Compound	Space group	System	Theory	Remark	Result
TaSi2 (tantalum silicide)	P6_222, no. 180	B_i, B at the most stable site, with 4 Si and 4 Ta neighbors, relative to α-rhombohedral boron	r²SCAN	not checked against measurements	solution energy without ZPE correction 1.59 eV
NiSi	Pnma	interstitial Os	PBEsol on r²SCAN geometries	not checked against measurements; it pushes an atom of Ni off its site	dissolution energy of Os, referenced to bulk Os 1.34 eV
WN (tungsten nitride)	Pm-3m, no. 221	Hf_i	RPBE on r²SCAN geometries	not checked against measurements	dissolution energy of Hf, referenced to bulk Hf -1.01 eV
ZrC	Fm-3m	Ir on C's site, rich limits set by the pure elements or spontaneous vacancies, ignoring other compounds	PBEsol on r²SCAN geometries	not checked against measurements	heat of solution of bulk iridium at the Zr-rich limit 4.15 eV; heat of solution of bulk iridium at the C-rich limit 5.12 eV
a-SiOₓ, x = 1.75, with a single Ga interstitial	-	net charge +1, Fermi energy at midgap, cell average over ground-state sites	DD-PBE0 on r²SCAN geometries	not checked against measurements; the glass is a bond-switching model	solution energy (atomic Ga reference) -1.11 eV
RuSi (ruthenium silicide)	Pm-3m, no. 221	Ir_Ru, element-rich limits at μi = μi(pure element) or where a vacancy formation energy reaches zero, other compounds neglected	RPBE on r²SCAN geometries	not checked against measurements	heat of solution of bulk iridium at the Ru-rich limit -0.27 eV; heat of solution of bulk iridium at the Si-rich limit -0.74 eV
Ni3Al	Pm-3m	P trapped at a vacancy of Al, P next to 12 Ni, including the vacancy's formation, P taken from P2 gas, removed Al referred to the pure element	PBEsol on rescaled r²SCAN geometries	not checked against measurements; run without spin, though r2SCAN would give the crystal moments	solution energy without ZPE correction -0.92 eV; ZPE-corrected solution energy (ZPE from r2SCAN) -0.92 eV
Ni2Si (nickel silicide)	Pnma, no. 62	Y_Si, element-rich limits at μi = μi(pure element) or where a vacancy formation energy reaches zero, other compounds neglected	optB86b-vdW on r²SCAN geometries	not checked against measurements	heat of solution of bulk yttrium at the Ni-rich limit 0.13 eV; heat of solution of bulk yttrium at the Si-rich limit 1.74 eV
HfB2 (hafnium boride)	P6/mmm, no. 191	Nb_Hf, element-rich limits at μi = μi(pure element) or where a vacancy formation energy reaches zero, other compounds neglected	r²SCAN	not checked against measurements; may not be converged with the cell's size	heat of solution of bulk niobium at the Hf-rich limit 0.89 eV; heat of solution of bulk niobium at the B-rich limit -2.32 eV
TaB2	P6/mmm	Ti on Ta's site	optB86b-vdW on r²SCAN geometries	not checked against measurements	solution energy of Ti relative to bulk Ti and bulk Ta -1.65 eV
NbSi2 (niobium silicide)	P6_222, no. 180	Ru_Si	RPBE on r²SCAN geometries	not checked against measurements	solution energy of Ru relative to bulk Ru and bulk Si 1.75 eV
V	Im-3m	F trapped at a vacancy, F next to 5 V, including the vacancy's formation, F taken from F2 gas	RPBE on rescaled r²SCAN geometries	not checked against measurements; run without spin, though r2SCAN would give the crystal moments	solution energy without ZPE correction -0.61 eV; ZPE-corrected solution energy (ZPE from r2SCAN) -0.58 eV
WC (tungsten carbide)	P-6m2, no. 187	Au_C, element-rich limits at μi = μi(pure element) or where a vacancy formation energy reaches zero, other compounds neglected	PBEsol on r²SCAN geometries	not checked against measurements	heat of solution of bulk gold at the W-rich limit 9.27 eV; heat of solution of bulk gold at the C-rich limit 9.76 eV
IrSi (iridium silicide)	Pnma, no. 62	vanadium substitutional on silicon	PBEsol on r²SCAN geometries	not checked against measurements	solution energy of V relative to bulk V and bulk Si 1.61 eV
ZrN (zirconium nitride)	Fm-3m, no. 225	Bi_N, element-rich limits at μi = μi(pure element) or where a vacancy formation energy reaches zero, other compounds neglected	PBEsol on r²SCAN geometries	not checked against measurements	heat of solution of bulk bismuth at the Zr-rich limit 7.91 eV; heat of solution of bulk bismuth at the N-rich limit 10.88 eV
a-TiSi2O6	-	one Ne atom, lowest-energy interstitial site of one cell, centre 2.91 Å from the nearest pristine host atom, shortest contact with the host Ne···O 3.11 Å	PBE0-D3(BJ) on r²SCAN+rVV10 geometries	not checked against measurements; a learned potential made the glass; bonds of the glass change; counted from a lower form of the glass	incorporation energy E_inc (free-gas reference, negative means bound) -0.10 eV